Relaxed structures from a DFT study of an ordered monolayer of the carboxylic acid C8H8O2 (R-COOH → RCOO* + ½ H2, R = benzyl) on bare Ag(111)

They can include metastable forms, forms that only their symmetry keeps from distorting, and reference structures, such as a clean host or a free molecule. Many lattices were held, and may come from another functional. Learned potentials proposed many of the starting structures, and made any amorphous part.

A free molecule (8 C, 8 H and 2 O atoms), relaxed in rev-vdW-DF2:
18
pbc="F F F"
O -0.004 -0.177 3.693
C -0.004 -0.532 2.371
O -0.004 -1.691 2.004
C -0.004 0.702 1.487
C -0.001 0.385 0.017
C -1.204 0.221 -0.678
C -1.203 -0.1 -2.035
C 0.005 -0.261 -2.715
C 1.211 -0.098 -2.031
C 1.205 0.223 -0.673
H -0.004 -1.014 4.206
H -0.884 1.304 1.769
H 0.875 1.305 1.772
H -2.153 0.344 -0.148
H -2.15 -0.224 -2.565
H 0.007 -0.511 -3.778
H 2.16 -0.222 -2.556
H 2.152 0.346 -0.14

A free molecule (8 C, 8 H and 2 O atoms), relaxed in rev-vdW-DF2:
18
pbc="F F F"
O -0.91 -0.813 -2.849
C 0.295 -0.351 -2.4
O 1.35 -0.904 -2.655
C 0.135 0.88 -1.531
C 0.05 0.468 -0.074
C -1.192 0.32 0.555
C -1.265 -0.084 1.889
C -0.097 -0.351 2.605
C 1.144 -0.211 1.982
C 1.218 0.193 0.649
H -0.724 -1.635 -3.353
H 1.017 1.515 -1.699
H -0.769 1.428 -1.829
H -2.108 0.525 -0.005
H -2.239 -0.191 2.37
H -0.155 -0.665 3.649
H 2.061 -0.417 2.537
H 2.189 0.294 0.159

A slab (24 Ag, 16 C, 14 H and 4 O atoms), relaxed in rev-vdW-DF2 with the first 12 atoms held:
58
Lattice="-1.4413 7.4891 0 -5.7651 0 0 0 0 36" pbc="T T F"
Ag -5.765 1.664 1
Ag -2.882 1.664 1
Ag -4.324 4.161 1
Ag -1.441 4.161 1
Ag -5.765 6.657 1
Ag -2.882 6.657 1
Ag -4.324 0.832 3.354
Ag -1.441 0.832 3.354
Ag -5.765 3.329 3.354
Ag -2.883 3.329 3.354
Ag -4.324 5.825 3.354
Ag -1.441 5.825 3.354
Ag -5.742 0.036 5.724
Ag -2.837 0.035 5.718
Ag -4.301 2.531 5.725
Ag -5.746 5.029 5.705
Ag -2.872 5.025 5.7
Ag -1.423 2.526 5.756
Ag -4.34 4.193 8.032
Ag -1.423 4.182 8.04
Ag -5.701 6.678 8.008
Ag -5.765 1.711 8.082
Ag -2.87 1.709 8.093
Ag -2.829 6.675 8.07
O -3.434 0.478 9.998
O -2.178 5.451 9.993
O -5.507 1.352 10.297
O -4.207 4.472 10.267
C -4.527 0.647 10.673
C -3.055 4.79 10.678
H -6.397 6.316 11.522
H -1.46 0.775 11.764
H -2.323 3.207 11.825
C -6.067 7.291 11.938
C -2.584 4.268 12.03
H -5.16 3.254 12.217
H -1.642 4.763 12.295
H -5.054 7.112 12.327
C -1.099 0.7 12.793
C -5.562 0.237 13.038
C -4.824 3.749 13.133
C -3.555 4.342 13.182
H -2.924 1.471 13.653
C -1.925 1.074 13.854
H -0.873 3.322 14.206
C -5.658 3.793 14.25
C -5.134 0.121 14.37
C -3.15 4.974 14.364
H -2.171 5.452 14.408
H -5.579 7.213 14.579
C -1.487 0.962 15.176
C -0.205 0.477 15.43
C -5.241 4.409 15.432
C -3.981 5.004 15.486
H -2.145 1.263 15.996
H -5.904 4.427 16.301
H -3.64 5.506 16.396
H -5.61 0.376 16.458

A slab (24 Ag, 16 C, 14 H and 4 O atoms), relaxed in rev-vdW-DF2 with the first 12 atoms held:
58
Lattice="-8.6477 0 0 0 -4.9927 0 0 0 36" pbc="T T F"
Ag -5.765 -3.328 1
Ag -2.882 -3.328 1
Ag 0 -3.328 1
Ag -7.206 -0.832 1
Ag -4.324 -0.832 1
Ag -1.441 -0.832 1
Ag -7.206 -4.161 3.354
Ag -4.324 -4.161 3.354
Ag -1.441 -4.161 3.354
Ag -5.765 -1.664 3.354
Ag -2.883 -1.664 3.354
Ag 0 -1.664 3.354
Ag -2.873 -4.99 5.732
Ag -7.2 -2.52 5.743
Ag -4.337 -2.516 5.709
Ag -1.453 -2.494 5.731
Ag -8.636 -0.019 5.709
Ag -5.773 -0.024 5.743
Ag -0.014 -3.333 8.026
Ag -4.311 -0.836 8.028
Ag -5.783 -3.418 8.089
Ag -2.906 -3.351 8.071
Ag -7.191 -0.921 8.09
Ag -1.42 -0.855 8.069
O -0.834 -4.597 9.949
O -3.501 -2.111 9.955
O -5.442 -3.221 10.337
O -7.551 -0.729 10.339
C -8.437 -4.881 10.663
C -4.55 -2.387 10.665
C -8.262 -4.079 11.94
H -7.245 -3.652 11.903
H -0.325 -3.237 11.907
C -4.723 -1.584 11.943
H -5.742 -1.161 11.907
H -4.015 -0.741 11.908
H -3.121 -3.801 12.429
H -1.213 -1.305 12.43
C -8.456 -4.853 13.224
C -4.526 -2.357 13.226
C -3.662 -3.455 13.318
C -0.671 -0.958 13.318
H -7.13 -3.549 14.317
H -5.85 -1.055 14.322
C -7.807 -4.404 14.382
C -5.173 -1.909 14.385
C -3.465 -4.1 14.542
C -0.867 -1.602 14.543
H -2.795 -4.959 14.6
H -1.537 -2.461 14.602
C -4.957 -2.536 15.614
C -8.021 -0.037 15.611
C -4.107 -3.64 15.694
C -0.224 -1.14 15.693
H -7.507 -4.656 16.501
H -5.47 -2.163 16.505
H -3.943 -4.148 16.648
H -0.387 -1.647 16.648

A slab (28 Ag, 16 C, 14 H and 4 O atoms), relaxed in rev-vdW-DF2 with the first 14 atoms held:
62
Lattice="-5.7651 -4.9927 0 1.4413 -7.4891 0 0 0 36" pbc="T T F"
Ag -4.324 -10.818 1
Ag -2.882 -8.321 1
Ag 0 -8.321 1
Ag -4.324 -5.825 1
Ag -1.441 -5.825 1
Ag -2.882 -3.328 1
Ag 0 -3.328 1
Ag -4.324 -9.153 3.354
Ag -1.441 -9.153 3.354
Ag -2.883 -6.657 3.354
Ag 0 -6.657 3.354
Ag -4.324 -4.161 3.354
Ag -1.441 -4.161 3.354
Ag 0 -1.664 3.354
Ag -2.891 -9.971 5.716
Ag -4.365 -7.475 5.707
Ag -1.47 -7.467 5.706
Ag 1.431 -7.493 5.72
Ag -2.915 -4.975 5.736
Ag -0.044 -4.987 5.712
Ag -1.47 -2.481 5.703
Ag -4.342 -10.805 8.035
Ag -2.954 -8.327 8.022
Ag -0.054 -8.264 8.005
Ag -0.039 -3.34 8.034
Ag -4.358 -5.798 8.122
Ag -1.476 -5.791 8.063
Ag -2.937 -3.275 8.103
O -1.502 -3.164 10.004
O -3.724 -7.107 10.052
O 0.196 -8.412 10.215
O -1.712 -6.085 10.264
H -3.072 -9.692 10.57
C -2.632 -6.843 10.686
C -1.165 -2.11 10.659
H 1.102 -6.513 11.193
C -3.543 -9.687 11.561
C -4.423 -10.711 11.907
H 0.192 -3.097 11.906
H -1.319 -7.799 12.024
H -2.436 -4.312 11.994
C -0.565 -2.309 12.038
C -2.378 -7.491 12.051
H -0.044 -1.382 12.322
C -3.266 -8.637 12.449
H -2.428 -6.681 12.8
C -2.396 -3.809 12.964
C -1.519 -2.729 13.131
C 0.752 -5.724 13.175
H 0.047 -6.513 13.448
C -3.84 -8.676 13.725
H -3.886 -5.073 13.88
C -3.191 -4.24 14.026
C -4.706 -9.71 14.089
H -3.623 -7.871 14.435
C -1.468 -2.084 14.373
H -0.786 -1.24 14.511
H 0.598 -4.716 15.08
C -3.12 -3.606 15.269
C -2.258 -2.522 15.439
H -3.75 -3.945 16.096
H -2.202 -2.01 16.403

A slab (28 Ag, 16 C, 14 H and 4 O atoms), relaxed in rev-vdW-DF2 with the first 14 atoms held:
62
Lattice="-5.7651 -4.9927 0 1.4413 -7.4891 0 0 0 36" pbc="T T F"
Ag -4.324 -10.818 1
Ag -2.882 -8.321 1
Ag 0 -8.321 1
Ag -4.324 -5.825 1
Ag -1.441 -5.825 1
Ag -2.882 -3.328 1
Ag 0 -3.328 1
Ag -4.324 -9.153 3.354
Ag -1.441 -9.153 3.354
Ag -2.883 -6.657 3.354
Ag 0 -6.657 3.354
Ag -4.324 -4.161 3.354
Ag -1.441 -4.161 3.354
Ag 0 -1.664 3.354
Ag -2.903 -9.986 5.729
Ag -4.367 -7.476 5.707
Ag -1.469 -7.478 5.693
Ag 1.403 -7.474 5.719
Ag -2.909 -4.969 5.699
Ag -0.003 -4.984 5.741
Ag -1.471 -2.482 5.714
Ag -2.938 -8.29 8.035
Ag -0.072 -8.268 8.037
Ag -4.354 -5.819 7.991
Ag -1.479 -5.814 8.028
Ag -4.355 -10.783 8.136
Ag -2.928 -3.304 8.078
Ag -0.039 -3.317 8.085
O -1.509 -3.205 10.022
O -3.441 -11.022 10.238
O -4.431 -5.761 10.177
O -0.271 -8.448 10.268
C -1.585 -2.131 10.733
C -4.608 -4.656 10.785
H -5.054 -8.381 10.963
H -2.261 -5.833 10.991
H -2.943 -9.056 12.005
C -4.945 -8.286 12.045
H -0.157 -6.559 12.014
C -2.144 -5.753 12.074
C -1.546 -2.297 12.239
C -4.495 -4.711 12.298
H -2.315 -3.044 12.5
C -3.749 -8.686 12.644
H -5.294 -5.393 12.64
H -3.282 -11.206 12.711
H -0.396 -8.831 12.703
C -0.95 -6.178 12.661
C -0.223 -2.772 12.816
C -3.178 -5.226 12.855
C -3.589 -8.609 14.026
C -0.78 -6.115 14.044
C -2.988 -5.146 14.245
C -0.046 -2.678 14.205
H -2.648 -8.915 14.492
H 0.159 -6.439 14.501
C -4.629 -8.099 14.807
C -1.807 -5.595 14.835
H -0.855 -2.269 14.821
H -3.786 -4.732 14.869
H -4.514 -8.02 15.891
H -1.684 -5.526 15.919

A slab (28 Ag, 16 C, 14 H and 4 O atoms), relaxed in rev-vdW-DF2 with the first 14 atoms held:
62
Lattice="-5.7651 -4.9927 0 1.4413 -7.4891 0 0 0 36" pbc="T T F"
Ag -4.324 -10.818 1
Ag -2.882 -8.321 1
Ag 0 -8.321 1
Ag -4.324 -5.825 1
Ag -1.441 -5.825 1
Ag -2.882 -3.328 1
Ag 0 -3.328 1
Ag -4.324 -9.153 3.354
Ag -1.441 -9.153 3.354
Ag -2.883 -6.657 3.354
Ag 0 -6.657 3.354
Ag -4.324 -4.161 3.354
Ag -1.441 -4.161 3.354
Ag 0 -1.664 3.354
Ag -2.906 -9.97 5.734
Ag -4.35 -7.469 5.7
Ag -1.472 -7.482 5.694
Ag 1.414 -7.458 5.71
Ag -2.91 -4.972 5.715
Ag -0.006 -4.986 5.706
Ag -1.476 -2.5 5.751
Ag -2.869 -8.279 8.027
Ag -4.359 -5.802 8.001
Ag -1.466 -5.807 8.027
Ag -0.063 -3.302 8.031
Ag -4.368 -10.767 8.122
Ag -0.027 -8.291 8.051
Ag -2.918 -3.32 8.157
O 0.634 -4.043 10.054
O -2.727 -11.078 10.188
O -3.078 -8.081 10.218
O -4.854 -5.751 10.172
C -4.177 -8.483 10.712
H 0.13 -6.752 10.733
C -4.573 -4.658 10.764
H -0.985 -2.681 10.933
H -2.09 -6.048 11.522
C -0.022 -6.569 11.803
H -1.616 -9.409 11.996
C -1.026 -2.61 12.021
C -4.331 -8.365 12.215
C -1.283 -6.17 12.25
C -4.769 -4.634 12.269
H -4.118 -9.378 12.606
H -3.519 -7.721 12.587
C -2.21 -2.191 12.632
C 1.039 -6.728 12.699
H -4.564 -5.644 12.656
H -4.03 -3.942 12.705
C 0.101 -2.928 12.784
C -1.508 -5.955 13.609
H -2.489 -5.628 13.964
C -2.297 -2.103 14.021
C 0.803 -6.505 14.064
C 0.01 -2.812 14.181
H -1.781 -9.256 14.497
C -0.46 -6.129 14.516
H -4.141 -11.626 14.777
H -4.88 -8.045 14.795
C -1.176 -2.413 14.796
H -0.626 -5.955 15.583
H -1.222 -2.334 15.886

A slab (16 Ag, 8 C, 7 H and 2 O atoms), relaxed in rev-vdW-DF2 with the first 8 atoms held:
33
Lattice="-5.7651 0 0 0 -4.9927 0 0 0 36" pbc="T T F"
Ag -2.882 -3.328 1
Ag 0 -3.328 1
Ag -4.324 -0.832 1
Ag -1.441 -0.832 1
Ag -4.324 -4.161 3.354
Ag -1.441 -4.161 3.354
Ag -2.883 -1.664 3.354
Ag 0 -1.664 3.354
Ag -2.871 -4.977 5.705
Ag -0.003 -4.97 5.722
Ag -4.313 -2.504 5.733
Ag -1.432 -2.47 5.739
Ag -4.327 -0.826 8.019
Ag -5.734 -3.304 8.079
Ag -2.881 -3.311 8.069
Ag -1.44 -0.827 8.075
O -2.156 -4.598 10.029
O -0.281 -3.349 10.309
C -1.265 -4.014 10.753
H -3.79 -3.129 11.206
C -3.513 -2.652 12.149
H -5.262 -1.403 12.144
C -1.43 -4.116 12.262
H -1.857 -0.115 12.489
H -0.437 -4.035 12.729
C -4.356 -1.68 12.691
C -2.341 -3.035 12.815
C -4.048 -1.085 13.917
C -2.036 -2.429 14.042
H -4.702 -0.317 14.339
H -1.116 -2.708 14.565
C -2.887 -1.467 14.593
H -2.63 -1 15.547

A slab (16 Ag, 8 C, 7 H and 2 O atoms), relaxed in rev-vdW-DF2 with the first 8 atoms held:
33
Lattice="-5.7651 0 0 0 -4.9927 0 0 0 36" pbc="T T F"
Ag -2.882 -3.328 1
Ag 0 -3.328 1
Ag -4.324 -0.832 1
Ag -1.441 -0.832 1
Ag -4.324 -4.161 3.354
Ag -1.441 -4.161 3.354
Ag -2.883 -1.664 3.354
Ag 0 -1.664 3.354
Ag -0.007 -4.969 5.724
Ag -4.335 -2.488 5.711
Ag -1.433 -2.48 5.732
Ag -2.87 0 5.743
Ag -4.304 -0.797 8.026
Ag -2.892 -3.315 8.058
Ag -0.024 -3.32 8.058
Ag -1.469 -0.831 8.123
O -0.169 -0.834 10.057
O -5.21 -2.98 10.204
C -5.344 -1.803 10.658
H -2.421 -2.414 10.958
H -0.926 -4.168 11.863
C -2.668 -2.899 11.912
H -4.213 -0.503 11.897
C -4.741 -1.466 12.02
C -1.816 -3.878 12.427
C -3.835 -2.521 12.593
H -5.586 -1.259 12.699
C -2.12 -4.485 13.651
C -4.129 -3.143 13.813
H -1.462 -0.265 14.06
C -3.274 -4.114 14.344
H -5.044 -2.869 14.348
H -3.522 -4.595 15.295

A slab (16 Ag, 8 C, 7 H and 2 O atoms), relaxed in rev-vdW-DF2 with the first 8 atoms held:
33
Lattice="2.8826 4.9927 0 -2.8826 4.9927 0 0 0 36" pbc="T T F"
Ag 0 1.664 1
Ag -1.441 4.161 1
Ag 1.441 4.161 1
Ag 0 6.657 1
Ag 0 3.329 3.354
Ag -1.441 5.825 3.354
Ag 1.441 5.825 3.354
Ag 0 8.321 3.354
Ag -1.442 2.503 5.692
Ag 1.44 2.503 5.699
Ag -0.01 4.987 5.681
Ag -0.003 9.976 5.708
Ag 0.008 1.658 8.005
Ag 1.416 4.131 8.043
Ag -0.015 6.678 7.985
Ag -1.466 4.133 8.069
O 0.786 5.418 9.906
O -1.222 4.452 10.336
C -0.227 5.159 10.671
H 2.314 4.663 11.621
H 0.174 6.837 11.892
C -0.19 5.805 12.044
H -1.211 5.86 12.447
C 1.965 4.569 12.652
C 0.717 5.088 13.028
H -2.016 3.538 13.29
C -0.105 8.928 13.595
C 0.31 4.968 14.364
H -0.658 5.376 14.668
C -0.521 8.802 14.922
C 1.125 4.334 15.305
H 0.118 8.299 15.652
H 0.788 4.247 16.34
